Calculated properties

When ZrPd8In2 (C2/m, monoclinic) is calculated with r2SCAN meta-GGA, the unscreened intraband plasma energy is 3.64 eV, the smallest principal Drude plasma energy ħω_p is 3.43 eV, the negative of the ratio of the real to the imaginary part of the permittivity at 633 nm is 0.06, the solar absorptivity of the opaque material is 39 %, the T_lum (film thickness 10 nm) is 21 % and the hyperbolic bandwidth is 0.00 eV.
We ran r2SCAN meta-GGA on Hf3NiP2 (Pnma, orthorhombic) and found that its calculated VBM–CBM gap is 0.0 eV.
When Mn3Au7 (C2/m) is calculated with r2SCAN meta-GGA, the magnitude of ms(Mn) with SOC is 4.29 Bohr magnetons.
When Y2HfCu4Ge4 (Immm, orthorhombic) is calculated with r2SCAN meta-GGA, the formation energy is -0.6 eV atom⁻¹.
When Sc3PTe2 (C2/c) is calculated with r2SCAN meta-GGA, the closest Sc–P contact distance is 2.63 Å and the closest Sc–Te contact distance is 2.87 Å.
We ran r2SCAN+rVV10 on C9H10HoNO9 (P-1, triclinic) and found that its single-crystal elastic constant C44 is 19.8 GPa, its single-crystal elastic constant C55 is 11.5 GPa, its single-crystal elastic constant C66 is 19.7 GPa, its single-crystal elastic constant C14 is -2.8 GPa, its single-crystal elastic constant C15 is 4.1 GPa and its single-crystal elastic constant C16 is -3.2 GPa.
When La3Co7Zn2 (R-3m, rhombohedral) is calculated with r2SCAN meta-GGA, the formation energy is 0.0 eV atom⁻¹.
When Cs2La2CeS6 (C2/m, monoclinic) is calculated with r2SCAN + spin-orbit coupling, the valence-band spin-splitting energy is 0.00 meV, the linear-in-k valence-band spin-splitting parameter is 0.00 eV Å, the spin splitting ΔCB is 0.00 meV and the spin-splitting coefficient αCB is 0.00 eV Å.
We ran r2SCAN+rVV10 on CsMnAs (P4/nmm, tetragonal) and found that its formation energy is -0.7 eV atom⁻¹.
When Fe7O2F14 (P-1, triclinic) is calculated with HSE06 hybrid DFT, the calculated VBM–CBM gap is 1.4 eV.
We ran r2SCAN meta-GGA on FeIr2 (C2/m, monoclinic) and found that its D(EF) is 0.79 per eV per atom.
When BaCr2S3 (Cmcm, orthorhombic) is calculated with r2SCAN meta-GGA, the 5p orbital population per Ba atom (occupied states) is 6.0, the normalized first moment of the occupied Ba 5p projected density of states about EF is -13.69 eV, the 3d orbital population per Cr atom (occupied states) is 5.0, the normalized first moment of the occupied Cr 3d projected density of states about EF is -2.33 eV, the 3p orbital population per S atom (occupied states) is 4.9 and the normalized first moment of the occupied S 3p projected density of states about EF is -3.76 eV.
We ran r2SCAN meta-GGA on CuZnO(AsO4) (Pnnm, orthorhombic) and found that its E_hull is 51 meV/atom, its E_coh per atom is 3.99 eV atom⁻¹ and its mass per unit volume is 4.43 g cm⁻³.
When BaMgGa2Al2 (P-3m1, trigonal) is calculated with r2SCAN meta-GGA, the hyperbolic bandwidth is 0.00 eV and the mean ε2 over 800–2500 nm (interband only, no Drude term) is 26.
We ran r2SCAN meta-GGA on La3IrC4 (C2/m, monoclinic) and found that its unscreened plasma frequency is 2.09 eV, its Fermi-surface rms average of vF is 3.94 ×10⁵ m/s, its figure of merit ρ0λ is 46.7 ×10⁻¹⁶ Ω m², its minimum plasma frequency is 1.71 eV, its highest plasma frequency ωp in any direction is 2.68 eV and its ρ × λ (best axis) is 29.7 ×10⁻¹⁶ Ω m².
We ran r2SCAN meta-GGA on LaCo3 (Pmmn) and found that its magnetic moment per atom is 0.0 μB/atom.
When Hf3Zr3MnTe2 (P-62m, hexagonal) is calculated with r2SCAN meta-GGA, the V/N is 21 Å³ per atom.
When Hf3Fe4Ge4 (Immm, orthorhombic) is calculated with r2SCAN meta-GGA, the D(EF) with spin-orbit interaction is 0.41 per eV per atom.
We ran r2SCAN meta-GGA on Ca3ScIn4 (P4/mmm, tetragonal) and found that its G is 25.2 GPa, its elastic modulus (E) is 63.5 GPa, its transverse contraction ratio is 0.26, its mass per unit volume is 4.87 g cm⁻³, its B is 44.1 GPa and its universal anisotropy index A^U is 2.9.
We ran r2SCAN+rVV10 on NaAuSnTe2 (P2/c, monoclinic) and found that its σ_abs/V for a small spherical nanoparticle in water at λ = 400–700 nm is 9.7 μm²/μm³ and its σ_abs/V for a small spherical nanoparticle in water at λ = 700–1350 nm is 3.8 μm²/μm³.
We ran r2SCAN+rVV10 on RbCdGeAs2 (P-1) and found that its formation energy is -0.4 eV atom⁻¹.
We ran r2SCAN+U on Li5CoF8 (Cmmm, orthorhombic) and found that its effective mass of holes in the a direction is 7.9 m_e.
When YAu2Zn4 (P42/mnm, tetragonal) is calculated with r2SCAN meta-GGA, the hyperbolic bandwidth is 0.00 eV and the mean ε2 over 800–2500 nm (interband only, no Drude term) is 49.
When Mg4MnPt5 (P4/mmm, tetragonal) is calculated with r2SCAN meta-GGA, the unscreened plasma frequency is 5.03 eV, the Fermi-surface rms average of vF is 8.12 ×10⁵ m/s, the figure of merit ρ0λ is 17.0 ×10⁻¹⁶ Ω m², the minimum plasma frequency is 4.48 eV, the highest plasma frequency ωp in any direction is 5.29 eV and the ρ × λ (best axis) is 16.1 ×10⁻¹⁶ Ω m².
When La2RhPt3Ga4 (P-4m2, tetragonal) is calculated with r2SCAN meta-GGA, the closest Pt–Ga contact distance is 2.51 Å, the closest Rh–Ga contact distance is 2.51 Å and the closest La–Pt contact distance is 3.28 Å.
We ran r2SCAN meta-GGA on Sr2AuZn4Ge3 (P-4m2, tetragonal) and found that its formation energy is -0.5 eV atom⁻¹.
We ran r2SCAN meta-GGA on Zr2Zn2GaAl (P-6m2) and found that its formation energy is -0.5 eV atom⁻¹.
When K6OCl4 (R-3c, rhombohedral) is calculated with r2SCAN+rVV10, the V/N is 28 Å³ per atom.
When CaBi2F11 (Ibam) is calculated with r2SCAN meta-GGA, the unscreened intraband plasma energy is 1.62 eV, the smallest principal Drude plasma energy ħω_p is 0.53 eV, the lowest plasmon energy is 1.47 eV, the interband threshold energy Eib is 0.65 eV, the transparency window width above the plasmon energy is 3.83 eV and the solar absorptivity of the opaque material is 85 %.
When Th2S3-type Ti2O3 is calculated with r2SCAN+U, the electron DOS mass mde is 5.0 m_e, the effective density of states at the conduction band edge at 300 K is 2.8e+20 per cm³, the ΔE to next CB (same spin) is 0.00 eV, the mh is 3.7 m_e, the density-of-states mass md* for holes is 3.8 m_e and the effective density of states for holes at T = 300 K is 1.9e+20 per cm³.
We ran r2SCAN meta-GGA on IrCuGa3 (C2/m, monoclinic) and found that its imaginary dielectric function ε2 (interband only) at 0.5 eV is 44, its imaginary dielectric function ε2 (interband only) at 0.75 eV is 33, its imaginary dielectric function ε2 (interband only) at 1 eV is 27, its imaginary dielectric function ε2 (interband only) at 1.25 eV is 23, its imaginary dielectric function ε2 (interband only) at 1.5 eV is 18 and its imaginary dielectric function ε2 (interband only) at 2 eV is 18.
We ran r2SCAN meta-GGA on Pd6AgAl (P4/mmm, tetragonal) and found that its average net Bader charge per Pd atom is -0.33 e, its average net Bader charge per Ag atom is 0.15 e and its average net Bader charge per Al atom is 1.84 e.